| Crystal | Space group | System | Theory | Remark | Result |
|---|---|---|---|---|---|
| clean RuO2(110) surface with an adsorbed Cu_2 cluster | - | unreacted adsorbed state | PBEsol | the same calculation in r2SCAN+rVV10 missed its lab check; the slab's magnetism may be an artefact | energy of the heaped or upright form less the flat-lying form 2.12 eV |
| CuAl2 | I4/mcm | V on Al's site | r2SCAN | not checked against measurements; it's magnetic in only some functionals | formation energy relative to that of V's most stable site (extreme Cu-rich limit, where a native defect costs no energy) 0.00 eV; formation energy relative to that of V's most stable site (extreme Al-rich limit, where a native defect costs no energy) 0.04 eV; formation energy relative to that of V's most stable site (chemical potentials midway between their two extremes) 0.00 eV |
| bare bixbyite In2O3(111) surface | - | reaction In* + WF6(g) → [1 W in In's place, with 3 F adsorbed]* + InF3(g) at a top In atom (originally bonded to 5 O), 1.78 nm² surface cell | ωB97M-V//r2SCAN+rVV10 | not checked against measurements | reaction energy of the conversion -0.72 eV |
| gas-phase reaction GaH2(NEtMe) → GaH3 + MeN=CHMe | - | - | ωB97M-V//PBE0-D3(BJ) | not checked against measurements | reaction enthalpy at 298 K 123.0 kJ/mol; Gibbs energy of reaction at 298 K and 1 bar 79 kJ/mol; Gibbs energy of reaction at 500 K and 1 bar 48 kJ/mol; Gibbs energy of reaction at 700 K and 1 bar 18 kJ/mol |
| fluorine substituted for oxygen at the head-to-tail 90° (101) domain boundary in tetragonal PbTiO3 | - | defect coordinates (0.5, 0, 0.5) referred to the nonpolar parent cell, charge q = +1, wall coverage of one defect per 89 Å² | HSE06 on r2SCAN+rVV10 geometries | not checked against measurements; the periodic cell distorts the wall's potential step; uncorrected for its images' field, which can attract the wall | binding energy to the wall (positive if they attract) 0.086 eV; size of its energy difference between the two domains 0.002 eV |
| low-density non-crystalline InGaZnO4 (mass density 5.53 g/cm³) | - | O atom (bonded to 1 Ga and 2 Zn at 1.82 to 1.94 Å), defect-free, melt-quenched sample 6 | HSE06 on r2SCAN geometries | such values missed their lab check; a learned potential made the glass | quadrupole coupling C_Q of ¹⁷O 4.85 MHz |
| substitutional O at a lattice site 4.5 Å below the stepped Rh(211) surface | - | O moves off-site on relaxation | RPBE on rescaled rev-vdW-DF2 geometries | the same calculation in rev-vdW-DF2 missed its lab check on pure metals | substitution energy (O taken from gaseous H2O minus H2, Rh returned to solid Rh) 3.87 eV |
| InF2(C2H4) + F⁺ dissociation channel of the isolated, rearranged InF3(C2H4)⁺ ion | - | - | ωB97M-V//ωB97X-D3(BJ) | not checked against measurements | dissociation energy at 0 K 11.87 eV |